Calculated properties

[DFT-PBEsol] CoNiSn₄ (R-3m, No. 166), (11-20) face, t_film = 8.7 Å: workfunction = 4.56 eV
[DFT (r2SCAN)] ordered Mn₃Si₀.₂₅Ge₀.₇₅ (Pm-3m, No. 221) (remark: doubtful: the cells may be in different spin or electronic states, so their differences needn't come from the stated change): net magnetic moment μ = 1.79 μB/atom
[DFT-PBEsol] Ac₂S₂Te (P-3m1, No. 164), (11-20) face, t_film = 9.7 Å: electron affinity (EA) = 2.51 eV
[PET-OMAD-S (machine-learned potential)] KSb₂Se₄ (P-1, No. 2), bromine incorporated on the selenium sublattice (site 1 of 4), 1 in every 16 substituted: energy of substitution = -0.44 eV